DFT results

MgTaCo4Ga2 (P4/mmm), +0.75% uniaxial strain along [110] by OFR2 → magnetization M 0.17 μB per atom
Al₄Ru₂Ni₄Co (P3m1) by AM05 → magnetization M 0.07 μB per atom
GaIn₅Co₈Cu₂ (I4/mmm) by PBEsol+SOC → magnetization M 0.17 μB per atom
FeGe2 (I4/mcm) by HISS → magnetization M 0.68 μB per atom
Mg₂Ni₃Pt₃ (Pmmm) by DFT-PBEsol → magnetization M 0.25 μB per atom
B20-type MnGe, up-up-down-down magnetic structure by DFT (LDA) → magnetization M 0.00 μB per atom; vs experimental value: MnGe (B20, P213): saturation moment per atom = 0.95 μB (in a saturating field, 5 K, approximate; field-induced technical saturation above about 13 T, helimagnet, magnetization curves)
Fe₂HfO (Cmmm), up-up-down magnetic order by HLE17 → magnetization M 0.41 μB per atom
PtMnO₃ (R3̄) by DFT (r2SCAN) → magnetization M 0.00 μB per atom
Ir₄Fe₃Si (I4/mmm) by DFT-PBEsol → magnetization M 0.00 μB per atom
fluorite NpO₂ by rVV10+U → magnetization M 1.00 μB per atom
Mn₂WB₄ (Immm), under biaxial strain of +1.5% in the (010) plane by MS-PBEl → magnetization M 0.53 μB per atom
PbMnSr (P4/nmm) by DFT-PBEsol (remark: not the ground state) → magnetization M 1.38 μB per atom
InPd₄Mn₃ (I4/mmm), P = 4 GPa by BEEF-vdW (remark: not the ground state; doubtful: it relaxed to a cell whose proportions differ from the given one's by over 8%) → magnetization M 1.65 μB per atom
Ni₇Pt (Cmmm), under biaxial strain of +2.4% in the (001) plane by DFT (r2SCAN) → magnetization M 0.70 μB per atom
ReMo₄S₉Te (Cm), under biaxial strain of -2.4% in the (001) plane by r²SCAN+D3(BJ) → magnetization M 0.05 μB per atom
ReZr₂Te₆ (C2/m) by rev-vdW-DF2 (remark: doubtful) → magnetization M 0.11 μB per atom